Computed values

amorphous In-Zn oxide (In:Zn = 2:1), O atom (bonded to 3 In and 1 Zn; 3.04 Å from the defect) at interstitial H (charge -1; as a hydroxyl; nearest metals In at 2.5 Å, Zn at 2.5 Å, In at 2.6 Å, In at 2.7 Å and In at 3.0 Å) by LAK on r2SCAN geometries (remark: such values missed their lab check; a learned potential made the glass; it may ionize in a larger cell; metals trap two of the electrons, and in HSE06 such forms are almost never as stable as charge +1) => ¹⁷O QCC (C_Q) 3.22 MHz
amorphous InGaZnO4 (cooled at 270 K/ps), Ga atom (neighbours O at 1.83, 1.85, 1.85 and 1.87 Å; nearest metal Ga at 3.02 Å; 2.35 Å from the defect) at interstitial H (charge +1; as a hydroxyl; nearest metals Ga at 2.4 Å, Zn at 2.5 Å, Ga at 3.2 Å, Ga at 3.3 Å and In at 3.4 Å) by LAK on r2SCAN geometries (remark: such values missed their lab check; a learned potential made the glass) => NQCC C_Q for Ga-71 -13.1 MHz, EFG asymmetry parameter η 0.77
MgO, titanium substitutional on magnesium (Ti_Mg), charge +1, spin 1/2, about D4h symmetry, nucleus: Mg with 6 O at 2.08 to 2.13 Å, 3.0 Å from the atom with the most spin, mean of 4 alike by r2SCAN on HSE06 geometries (remark: the isotropic part lacks core polarization) => ²⁵Mg Fermi contact term a_iso -0.61 MHz, b(²⁵Mg) = (A∥ − a)/2 -0.15 MHz
Zn-doped antipolar orthorhombic Pbca Hf0.5Zr0.5O2 with 3.12% Zn on the cation sites and 1.56% charge-compensating O vacancies on the O sites, epitaxially strained to the (001) plane of the polar phase at 0% biaxial strain, in its own lowest-energy orientation, single Zr16Hf15ZnO63 SQS by r2SCAN+rVV10 (remark: not checked against measurements) => theoretical VBM–CBM gap (counting any defect levels) 4.1 eV
initially unpassivated InP(110) with iodine adsorbed to an areal density of 4.1 atoms/nm², surface area of 1.47 nm² per cell by rev-vdW-DF2//r2SCAN+rVV10 (remark: a rebuilt layer, which a real surface needn't reach; r2SCAN+rVV10 missed its lab check on level shifts) => ΔE_vac vs. the unmodified surface (referenced to the potential deep in the slab) 0.81 eV
alpha-quartz GeO2 (space group #152), silicon substitutional on germanium adjacent to an yttrium substitutional on germanium (Si_Ge–Y_Ge), charge -1, C1 symmetry, local vibrational mode: the highest of 7, mainly a stretch of O-Si by RPBE at r2SCAN's lattice (remark: its lab check passed, but had no case like this; the structure may be metastable in r2SCAN) => harmonic vibrational wavenumber 1021 cm⁻¹
inverse spinel SnZn2O4 (space group #91), lanthanum substitutional on tin (La_Sn), under the most favourable growth conditions for the dopant, Δμ_La = -8.19 eV and Δμ_Sn = -3.41 eV relative to the elemental phases by r2SCAN with HSE06 band edges (remark: not checked against measurements) => E_f(q = -1, E_F = E_VBM) 5.10 eV, midgap formation energy 3.46 eV
2H-MoS2 (P63/mmc) with a substitutional Cl_S density of 3.7×10²⁰ cm⁻³ (1% of the S sublattice), bulk layered, fixed cell of the undoped crystal (r2SCAN+rVV10), periodic neutral dopants, mirror-only m site, SOC excluded by LAK on r2SCAN+rVV10 geometries (remark: not checked against measurements; another form is close in energy, and other methods may prefer it) => VBM shift upon doping, with host-core alignment -0.008 eV, fraction of spectral weight preserved at the valence band edge 99 %, Cl contribution to the valence band maximum 0.1 %, minority-spin VBM minus majority-spin VBM 0.012 eV, conduction-band shift ΔE_c relative to the undoped crystal, aligned at the host cores -0.015 eV, spectral weight retained by the conduction band edge 86 %
gas-phase reaction SiF(OH)3 + H2O → Si(OH)4 + HF by ωB97X-D3(BJ) => change in entropy from reactants to products at 298 K and 1 bar -22.0 J/(mol K), ΔZPE_rxn -0.9 kJ mol⁻¹
amorphous In-Ga-Zn-O (In:Ga:Zn = 5:1:6), Zn atom (bonded to 4 O; 3.76 Å from the defect) at interstitial H (charge -1; as H on metal; nearest metals Zn at 1.7 Å, In at 1.9 Å, Zn at 2.2 Å, Zn at 3.3 Å and Zn at 3.3 Å) by HSE06 on r2SCAN geometries (remark: such values missed their lab check; a learned potential made the glass; usually not the lowest form at this charge) => ⁶⁷Zn NQCC (C_Q) 14.8 MHz
fluorinated anatase TiO2(001), with 4.7 terminal F per nm², recoil ejection of TiF from the surface, center-of-mass impulse on TiF along the outward normal, with its Ti atom 1.45 Å below the highest atom and 4 Ti-O bonds to the substrate, cell area 1.28 nm², T = 0 K by r2SCAN molecular dynamics (remark: not checked against measurements) => estimated residual outward kinetic energy of TiFO after escape, for a recoil energy of 15.42 eV 1.00 eV, estimated residual outward kinetic energy of TiFO after escape, for a recoil energy of 23.6 eV 8.58 eV
hexagonal La2O3, carbon substitutional on oxygen (C_O), total spin moment of 0 μB in the +6 charge state and 1 μB in the +5 charge state, with a metastable structure in the +6 charge state by r2SCAN meta-GGA (remark: one charge is never the lowest (negative U); an unsure charge correction; such values missed their lab check) => energy released on relaxing charge state +6 from the equilibrium geometry of charge state +5 to its own 2.05 eV, electron–phonon coupling strength (Huang–Rhys factor) in charge state +6, from the geometry of charge state +5 50, energy of the effective phonon mode at charge +6, 1D configuration coordinate for the +6/+5 transition 38 meV, energy released on relaxing charge state +5 from the equilibrium geometry of charge state +6 to its own 1.41 eV, electron–phonon coupling strength (Huang–Rhys factor) in charge state +5, from the geometry of charge state +6 33, energy of the effective phonon mode at charge +5, 1D configuration coordinate for the +6/+5 transition 39 meV